DFT results

| compound | symmetry | theory | total magnetic moment per atom [μB/atom] |
|---|---|---|---|
| MgZr2Mn | P4/mmm, #123 | r2SCAN | 0.55 |
| LiCuSbO4 | Imma, #74 | r2SCAN | 0.14 |
| KLiCrSe3 | P21/m | r2SCAN | 0.41 |
| TiW2Mn | F-43m, #216 | r2SCAN | 0.00 |